Computed values

Formula & Space group & Case & Theory & Result & expt. \\
\hline
InAlGeS & No. 24 & - & r2SCAN meta-GGA & density 4.14 g/cm3; decomposition energy ΔEd (compound minus competing phases) 113 meV/atom; energy of cohesion 3.64 eV per atom & - \\
iron cobalt germanide (Fe4Co5Ge) & No. 12 & - & r2SCAN meta-GGA & density 8.49 g/cm3; decomposition energy ΔEd (compound minus competing phases) 6 meV/atom; energy of cohesion 4.82 eV per atom; D(EF) 0.24 per eV per atom & - \\
zirconium tantalum molybdenum carbide (Zr7Ta8MoC16) & No. 2 & - & r2SCAN meta-GGA & density 10.41 g/cm3; decomposition energy ΔEd (compound minus competing phases) 23 meV/atom; energy of cohesion 8.03 eV per atom; D(EF) 0.28 per eV per atom & - \\
LaSeS5 & No. 1 & - & r²SCAN+rVV10 & density 3.49 g/cm3; decomposition energy ΔEd (compound minus competing phases) 208 meV/atom; energy of cohesion 3.92 eV per atom & - \\
Ag7Cd4PdGe4S16 & No. 1 & - & r²SCANh & density 4.82 g/cm3; decomposition energy ΔEd (compound minus competing phases) 36 meV/atom & - \\
hafnium gallium nitride (Hf2GaN) & No. 194 & - & r2SCAN meta-GGA & density 11.92 g/cm3; decomposition energy ΔEd (compound minus competing phases) 46 meV/atom; energy of cohesion 6.35 eV per atom; D(EF) 0.31 per eV per atom & - \\
Rb2SbBr5 & No. 107 & - & r²SCAN+rVV10 & density 3.94 g/cm3; decomposition energy ΔEd (compound minus competing phases) 24 meV/atom; energy of cohesion 2.82 eV per atom & - \\
strontium zinc selenide (SrZnSe2) & No. 115 & - & r²SCAN+rVV10 & density 4.22 g/cm3; decomposition energy ΔEd (compound minus competing phases) 327 meV/atom; energy of cohesion 3.54 eV per atom & - \\
thallium palladium selenide (TlPd2Se3) & No. 164 & - & DFT (PBEsol) & density 8.29 g/cm3; decomposition energy ΔEd (compound minus competing phases) -39 meV/atom; D(EF) 0.11 per eV per atom & - \\
Ca2PbSi3O9 & No. 2 & - & r2SCAN meta-GGA & density 4.35 g/cm3; decomposition energy ΔEd (compound minus competing phases) -4 meV/atom; energy of cohesion 6.08 eV per atom & density 4.31 g/cm³ (margarosanite) \\
Ta7Ru6B8 & P6/m & - & r²SCAN+rVV10 & density 13.43 g/cm3; decomposition energy ΔEd (compound minus competing phases) -15 meV/atom; energy of cohesion 7.81 eV per atom; D(EF) 0.42 per eV per atom & - \\
MnGe2Te4 & R-3m & - & r²SCAN+rVV10 & density 6.20 g/cm3; decomposition energy ΔEd (compound minus competing phases) 4 meV/atom; energy of cohesion 3.28 eV per atom; D(EF) 0.31 per eV per atom & - \\
Ruddlesden-Popper Sr2HfO4 & I4/mmm & no spin & r²SCAN+rVV10 & density 6.57 g/cm3; energy of cohesion 6.63 eV per atom & - \\
iron telluride (FeTe) & No. 67 & - & r²SCAN+rVV10 & density 6.06 g/cm3; decomposition energy ΔEd (compound minus competing phases) -26 meV/atom; energy of cohesion 3.82 eV per atom & FeTe (P4/nmm): density 6.8 g/cm³, cohesive energy 650 kJ/mol (heats of formation) \\
PrAsO3 & No. 11 & - & r²SCAN+rVV10 & density 6.43 g/cm3; decomposition energy ΔEd (compound minus competing phases) -46 meV/atom & - \\
HP-Bi2O3 & - & - & r2SCAN meta-GGA & density 9.64 g/cm3; decomposition energy ΔEd (compound minus competing phases) 35 meV/atom; energy of cohesion 3.87 eV per atom & Bi2O3 (monoclinic, P21/c): cohesive energy 3.573 eV per atom (0 K); Bi2O3 (α (bismite), P21/c): density 9.371 g/cm³ (X-ray) \\